Calculated properties

Within DFT (r2SCAN), Mn3Ni4Al (No. 139) is found to have an imaginary part of the interband dielectric function at 3 eV of 11 and an imaginary part of the interband dielectric function at 5 eV of 7.5.